Compound	System	Theory	Remark	Result
hydroxylated α-Al2O3(0001) (5.1 terminal OH nm⁻², 5.1 bridging OH nm⁻²)	reaction O-H* + Si2Cl6 → O-Si(SiCl3)Cl2* + HCl (first ligand exchange; SiCl3 = trichlorosilyl), 1.37 nm² cell	r2SCAN+rVV10	this method missed its lab check on barriers; a higher saddle may lie on the way	activation energy from the adsorbed state 0.18 eV; barrier height measured from the separated reactants -0.41 eV; backward activation energy from the adsorbed product complex 0.70 eV; overall barrier Eb (biggest climb from any state to a downstream state, up to and including desorption) 0.30 eV
SiO2(101) (α-cristobalite, 4.9 single silanols/nm²)	reaction O-Ga(NMe2)2* + H2O → O-Ga(NMe2)(OH)* + HNMe2 (co-reactant's ligand exchange; following O-H* + Ga(NMe2)3 → O-Ga(NMe2)2* + HNMe2; the grafted Ga is bonded to one O and one OH of the surface), 1.63 nm² cell	rev-vdW-DF2//r2SCAN+rVV10	r2SCAN+rVV10 missed its lab check on barriers; a barrierless path may exist	activation energy from the adsorbed state 0.27 eV; barrier height measured from the separated reactants -0.62 eV; backward activation energy from the adsorbed product complex 0.66 eV; overall barrier Eb (biggest climb from any state to a downstream state, up to and including desorption) 1.16 eV
bare Cu(111)	reaction N2H4 → NHNH2* + H* (dissociative adsorption), 0.88 nm² cell	r2SCAN+rVV10	this method missed its lab check on barriers	activation energy from the adsorbed state 1.25 eV; ETS − E(separated reactants) 0.27 eV; reverse activation energy 1.32 eV; maximum uphill energy along the reaction pathway, from any state to any later one 1.25 eV
Ge(100)-(2×1) bearing one H and one SH per dimer, with the SH groups lined up along one side of the row	etch step (*Ge)2(*GeH)Ge(SH) + H2O(g) + H2O(g) → (*Ge)(*GeH)Ge(OH)(SH) + *GeH + H2O(g) (H2O breaking the Ge-Ge back bond, with a second H2O as the proton's relay), at a site where one Ge atom starts bonded to S at 2.26, Ge at 2.45, Ge at 2.46, Ge at 2.50 Å, 1.28 nm² cell	r2SCAN+rVV10	this method missed its lab check on barriers	activation energy from the adsorbed state 2.09 eV; ETS − E_separated reactants 1.07 eV; backward barrier from the adsorbed product state 0.95 eV
(111) surface of silicon with every outermost atom terminated by a single hydrogen atom	etch step (*Si)SiI3 + I2(g) → *SiI + SiI4(g) (I2 breaking the last Si-Si back bond; once the site has reacted with 2 HI), 1.15 nm² cell	RPBE//r2SCAN+rVV10	r2SCAN+rVV10 missed its lab check on barriers; a higher saddle may lie on the way; a lower path may exist; other bonds change too; the etchant has already bound at the start; the saddle may be that of another motion	Ea from an intermediate 1.63 eV; energy of the transition state with respect to the infinitely separated reactants 1.09 eV
β-Si3N4(0001) with NH2 at 6.0 × 10¹⁴ cm⁻² and NH at 6.0 × 10¹⁴ cm⁻²	reaction N-H* + N-Ti(NMe2)3* → (N)2Ti(NMe2)2* + HNMe2 (later ligand exchange; following N-H* + Ti(NMe2)4 → N-Ti(NMe2)3* + HNMe2; the grafted Ti is bonded to one NH of the surface), 1.50 nm² cell	HSE06-D3(BJ)//r2SCAN+rVV10 with a ωB97M-V cluster correction	r2SCAN+rVV10 missed its lab check on barriers; may be largely strain	reaction barrier 1.29 eV; backward activation energy from the adsorbed product complex 1.12 eV
otherwise clean InSb(110)	reaction AsH3(g) + CH3* → AsH2* + CH4(g) (exchange with a surface group; the molecule's H atom bonds to the surface group's C atom, and the rest of the molecule stays on the surface) at a surface In atom, a neighbouring Sb bears H, 1.80 nm² cell	ωB97M-V//r2SCAN+rVV10	not checked against measurements	activation energy from the adsorbed state 1.25 eV; ETS − E(separated reactants) 0.62 eV; backward barrier from the adsorbed products 1.73 eV
hydrogen-passivated Si0.5Ge0.5(100)-2×1 surface with a single H bonded to every dimer atom	etch step (*Ge)2GeH2 → the surface without it + GeH2(g) (GeH2 leaving; once the site has reacted with 1 H2), 1.22 nm² cell	rev-vdW-DF2//r2SCAN+rVV10	r2SCAN+rVV10 missed its lab check on barriers; no saddle was found; one random arrangement of the alloy	activation energy barrier 3.45 eV
pristine ZrN(100) surface	etch step *NH2 + *NH → *N + NH3(g) (NH3 forming from NH2 and a neighbouring NH; once the site has reacted with 3 HCl), 1.36 nm² cell	RPBE//r2SCAN+rVV10	not checked against measurements; a higher saddle may lie on the way; its electronic state is in doubt; the initial surface may have a lower form; the saddle covers only a later part of the step	forward activation energy 0.40 eV; largest cumulative energy rise from any state to a later one on the reaction and desorption pathway 0.78 eV
hydroxyl-covered (0001) face of hexagonal La2O3 with an areal density of 10.0 OH nm⁻²	reaction O-H* + O-Zr(NEtMe)3* → (O)2Zr(NEtMe)2* + HNEtMe (later ligand exchange; following O-H* + Zr(NEtMe)4 → O-Zr(NEtMe)3* + HNEtMe; the grafted Zr is bonded to one O and one OH of the surface), 1.20 nm² cell	HSE06-D3(BJ)//r2SCAN+rVV10	r2SCAN+rVV10 missed its lab check on barriers	activation energy barrier (Ea) 0.26 eV; backward barrier from the adsorbed products 0.73 eV; max(Ej − Ei) over all states i and later states j of the reaction path, including the desorbed state 0.82 eV
otherwise H-covered GaN(0001)	reaction NH3(g) + CH3* → NH2* + CH4(g) (exchange with a surface group; the molecule's H atom bonds to the surface group's C atom, and the rest of the molecule stays on the surface) at a surface Al atom next to Ga, H on three top atoms in four, a neighbouring Ga bears H, 1.05 nm² cell	r2SCAN+rVV10	not checked against measurements	activation energy from the adsorbed state 1.21 eV; ETS − E(separated reactants) -0.79 eV; backward barrier from the adsorbed products 0.65 eV
clean InAs(110) surface	reaction Zn(C2H5)2(g) → ZnC2H5* + C2H5* (dissociative adsorption; ZnC2H5 goes to the As atom and C2H5 to the In atom) at two bonded surface atoms (bare In and bare As), 1.57 nm² cell	r2SCAN+rVV10	this method missed its lab check on barriers	activation energy from the adsorbed state 0.36 eV; ETS − E(separated reactants) -0.65 eV; reverse activation energy 0.57 eV; maximum uphill energy along the reaction pathway, from any state to any later one 0.36 eV
H-covered diamond (110) surface	reaction H* + H* → H2(g) (recombinative desorption) at two bonded surface atoms (C-H and C-H), 1.07 nm² cell	r2SCAN+rVV10	this method missed its lab check on barriers; a spin crossing wasn't calculated; its electronic state is in doubt; the saddle may be that of another motion	activation energy barrier (Ea) 4.09 eV; backward barrier from the adsorbed products 0.73 eV
pristine TiN(100) surface	reaction AlMe2* → AlMe* + Me* (further dissociation; following AlMe3 → AlMe2* + Me*; the grafted Al is bonded to one N of the surface), 1.16 nm² cell	r2SCAN+rVV10	not checked against measurements; its electronic state is in doubt; the saddle may be that of another motion	activation energy barrier (Ea) 1.33 eV; reverse activation energy 0.46 eV
otherwise uncovered (10-10) surface of AlN	reaction GaCl3(g) + NH2* → NH(GaCl2)* + HCl(g) (exchange with a surface group; the two bonds swap partners) at a surface Al atom, a neighbouring N bears H, 1.23 nm² cell	RPBE//r2SCAN+rVV10	not checked against measurements; the reference surface relaxed to a lower form; the saddle covers only part of the step; the surface rearranged as it relaxed	activation energy from the adsorbed state 2.13 eV; ETS − E(separated reactants) -0.20 eV; max(Ej − Ei) over all states i and later states j of the reaction path, including the desorbed state 2.39 eV
clean zincblende ZnS(110)	etch step CF3I(g) → CF3 (on 1 S) + I (on 1 Zn) (CF3I breaking its C-I bond), 1.22 nm² cell	RPBE//r2SCAN+rVV10	not checked against measurements	activation energy from the adsorbed state 1.87 eV; ETS − E_separated reactants 1.98 eV; reverse activation energy 1.98 eV; effective activation energy Ea,eff (largest uphill climb from any state to a later one) 1.98 eV